DFT results

Formula; Symmetry; Case; Method; Remark; Formation energy [eV per atom]; experiment
scandium yttrium nitride Sc4Y3N7; Cm, no. 8; -; PBE; doubtful: it includes the strain energy of another functional's geometry; -1.77; -
copper thallium sulfide Cu2TlS2; I4/mmm, no. 139; -; PBEsol; doubtful: it includes the strain energy of another functional's geometry; -0.27; -
gadolinium yttrium iron oxide Gd3YFe4O12; Pm, no. 6; -; PBE+U; -; -2.85; -
cadmium mercury telluride CdHgTe2; Cm, no. 8; Cm site ordering, fraction of unlike pairs = 39%; PBEsol; -; -0.26; -
tantalum molybdenum boride TaMoB4; Pmmm, no. 47; -; LDA; -; -0.53; -
ScFe4Ni5Al2; P4/mmm; -; PBE; -; -0.27; -
Ga4AlN5; I-4; -; PET-MAD-S 1.6+D3(BJ) (machine-learned potential); -; -0.91; -
Sn6SiO8; P6_3mc, no. 186; -; PBE; -; -1.55; -
Fe2NO5; I4_1/amd, no. 141; -; PBEsol; -; -0.61; -
neodymium chromium silicide Nd3Cr2Si7; R-3m, no. 166; -; PBE; -; -0.30; -
VNbC2; Imma; -; PET-OMat-S (machine-learned potential); -; -0.43; -
manganese silicide MnSi; P6_3/mmc, no. 194; NiAs-type input structure; PBEsol; -; -0.40; MnSi (P213): formation enthalpy = -60 kJ/mol
Sr2Ti2Sb2OF2; I4/mmm; -; SevenNet-0 (machine-learned potential); -; -2.25; -
Ca2TiSiO6; P4/mmm, no. 123; -; RPBE; doubtful: it includes the strain energy of another functional's geometry; -2.66; -
hafnium tungsten oxide HfWO5; Pm, no. 6; -; r²SCAN; doubtful: it includes the strain energy of another functional's geometry; -2.86; -
LuAuSSe; I4_1md, no. 109; -; LDA; doubtful: it includes the strain energy of another functional's geometry; -1.02; -